Simulation summary

SnZnKCs in Ama2, #40
functional: r2SCAN
hole effective mass (harmonic mean over directions): 1.470 m_0

Bi₃Sr₄LiO₁₂ in Im3̄m, #229
functional: mBJ
hole effective mass (harmonic mean over directions): 1.300 m_0

SnHf₂S₄Se₂ in Cm, #8, two-dimensional structure, 2L
functional: LDA
hole effective mass (harmonic mean over directions): 0.337 m_0

Pt₂SnSe₆ in P3̄1m, #162, two-dimensional structure, 1 ML
functional: LDA
remark: doubtful
hole effective mass (harmonic mean over directions): 0.798 m_0